Calculated properties

r2SCAN+rVV10 predicts that hexagonal lead telluride (PbTe) (P63mc, #186) has a density ρ of 7.493 g/cm^3, a mean nearest-neighbour distance of 3.006 angstrom, an a-axis lattice constant of 4.381 angstrom, a unit-cell parameter c of 17.85 angstrom and an average distance from the Te site to its 3 nearest neighbors of 3.006 angstrom. In the lab, PbTe (rock salt, Fm-3m) shows a density of 8.164 g/cm³.

HSEsol predicts that rhombohedral ordered Ba0.5Sr0.5Cd (R3m, #160) (cell parameters taken from BaSrZn2) has a calculated band gap of 0.00 eV.

PBEsol gives GdPdSn2 (P4/nmm) a volume per atom of 22.6 Å³/atom.

MACE-MPA-0 (machine-learned potential) predicts that tetragonal Al3 Fe1 Ir2 (P4/mmm, #123) (remark: without LO-TO splitting) has an ω_max(Γ) of 365 cm⁻¹.

SCAN0 predicts that Mg2Sn2P3As (C2) has a volume per atom of 25.1 Å³/atom.

HSE06 predicts that orthorhombic Mo1 Ni3 (Pmmn, #59) (ε_biax = +0.8% in the (001) plane) has a calculated band gap of 0.00 eV.

PBEsol gives tetragonal tungsten triselenide (WSe3) (P4/mbm, #127) (remark: without LO-TO splitting) an ω_max(Γ) of 345 cm⁻¹.

r2SCAN predicts that TiPtGe (P4/nmm) (+2.25% biaxial strain in the (001) plane) has a near-Fermi-level density of states (DOS, window half-width ≈ 0.2 eV) of 0.349 states/eV per atom, a strain-induced change in total energy of 11.69 meV atom⁻¹ and an avg. in-plane stress (+ = tension) of 4.543 GPa.

PBEsol gives Ba2SrO3 (Immm) (Imm2 order) a volume per atom of 19.4 Å³/atom.

LDA gives triclinic C8H6CrS4 (P-1, #2) a calculated band gap of 1.87 eV.

OFR2 gives rhombohedral Sb1 Te1 Y2 (R-3m, #166) a near-Fermi-level density of states (DOS, window half-width ≈ 0.4 eV) of 0.414 states/eV per atom.

MACE-MPA-0 (machine-learned potential) gives orthorhombic Cr2 N5 Nb2 W1 (Imm2, #44) a volume per atom of 10.0 Å³/atom.